First-principles data

Task: estimate the r2SCAN+rVV10 result for a random alloy of Cu0.65Ag0.35InTe2 [I-42d].
Answer: V/N 31 Å3/atom

Task: estimate the hybrid DFT (HSE06) result for the Y-Al pair (YGe–AlGe) in quartz-type germanium(IV) oxide (remark: Al_Ge–Y_Ge can rearrange into a lower defect; the host may rearrange around Al_Ge–Y_Ge(+2)).
Answer: trap level E<sub>t</sub> − E<sub>v</sub> (0/2+) 0.23 eV and trap depth E<sub>c</sub> − E<sub>t</sub> (0/2+) 5.24 eV

Task: estimate the r2SCAN with HSE06 band edges result for a praseodymium atom occupying a copper lattice site in kesterite-type Cu2ZnSnSe4 (Wyckoff position 2a at (0, 0, 0), chemical potentials most favourable to the defect) (remark: further charges may be stable).
Answer: formation energy ΔE<sub>f</sub> with the Fermi level at the center of the bandgap 2.39 eV

Task: estimate the r2SCAN with HSE06 band edges result for the Cd vacancy (VCd) in CdBeS<sub>2</sub> [I-42d] (at the chemical potential limit most favorable to the defect) (remark: further charges may be stable).
Answer: formation energy (charge +4, Fermi level at VBM) 0.61 eV, formation energy (charge +2, Fermi level at VBM) 0.79 eV, formation energy (charge 0, Fermi level at VBM) 2.17 eV, formation energy (charge -1, Fermi level at VBM) 3.21 eV and formation energy (charge -2, Fermi level at VBM) 4.62 eV

Task: estimate the r2SCAN with HSE06 band edges result for interstitial F in ZnTiF6 [R-3] (in the growth that favours it most).
Answer: formation energy ΔE<sub>f</sub> with the Fermi level at the center of the bandgap 1.41 eV

Q: What does r2SCAN+rVV10 give for the (11-1) surface of Cu2Ga2Te3Se [C2] (ending in CuGaTeSe over CuTe, from the bulk band edges)?
A: The ionization energy is 4.8 eV.

Q: What does hybrid DFT (HSE06) give for the (11-1) AgGaTeSe surface [Cc] (Te termination above Ga, from the bulk band edges)?
A: The conduction band minimum below the vacuum level is 4.3 eV.

Q: What does r2SCAN+rVV10 give for MnGeS<sub>4</sub> [C2/m]?
A: The net spin moment is 0.0 Bohr magnetons per atom.

Q: What does DFT (r2SCAN) give for the (001) green phase Y-211 surface (Ba termination above O)?
A: The displacement of surface barium atoms away from the middle of the slab is -0.21 Å.

Task: estimate the DFT (r2SCAN) result for a self-trapped hole polaron in Rb<sub>2</sub>Ag<sub>4</sub>S<sub>3</sub> [C2/m] (remark: no self-trapped carrier was found).
Answer: self-trapping energy E<sub>ST</sub> 0.00 eV

Q: What does hybrid DFT (HSE06) give for Al on Hf's site in KHfS2F [P21/m]?
A: The trap level E<sub>t</sub> − E<sub>v</sub> (+/3+) is 0.72 eV, the trap depth E<sub>c</sub> − E<sub>t</sub> (+/3+) is 2.03 eV, the trap level E<sub>t</sub> − E<sub>v</sub> (-/+) is 0.97 eV and the trap depth E<sub>c</sub> − E<sub>t</sub> (-/+) is 1.78 eV.

Task: estimate the r2SCAN with HSE06 band edges result for O vacancy in ZnC2O4 [P21/c] (site 4e at 0.36 0.71 0.64) (remark: further charges may be stable).
Answer: number of unpaired electrons in the +2 charge state 0.00, number of unpaired electrons in the 0 charge state 0.00, number of unpaired electrons in the -1 charge state 1 and number of unpaired electrons in the -2 charge state 2

Q: What does r2SCAN+rVV10 with HSE06 band edges give for substitutional In on the Cd site (InCd) in wurtz-kesterite Ag<sub>2</sub>CdSnS<sub>4</sub>?
A: The trap level E<sub>t</sub> − E<sub>v</sub> (0/+) is 1.56 eV and the trap depth E<sub>c</sub> − E<sub>t</sub> (0/+) is 0.02 eV.

Q: What does r2SCAN with HSE06 band edges give for substitutional Pr on the Ga site (PrGa) in Ga<sub>2</sub>GeSe [I-42d]?
A: The non-4f unpaired-electron count for net charge +2 is 0.00, the non-4f unpaired-electron count for net charge +1 is 1 and the non-4f unpaired-electron count for net charge 0 is 0.00.

Task: estimate the DFT (r2SCAN) result for Ca<sub>3</sub>IrO<sub>6</sub> [R-3].
Answer: formation energy per atom -2.4 eV atom⁻¹

Q: What does r2SCAN+rVV10 give for Sr<sub>2</sub>CoRuSi<sub>2</sub> [P-4m2]?
A: The magnetic moment at the Sr site is 0.05 Bohr magnetons.